Computed values

With r²SCAN, we obtain for Mn substituting for Ag (site 1 of 2) in BeAg2SiSe4 [I-4] (10% Mn) a computed maximum bandgap in the neighbourhood of the Fermi energy of 1.670 eV and a computed electronic gap between occupied and empty levels of 0.000 eV.
Calculations on Hf₅Ga₂N₃ [R3̄m, no. 166] with r2SCAN+rVV10 yield a density of electronic states g(E) within roughly 0.4 eV on either side of the Fermi level of 0.310 states/eV per atom.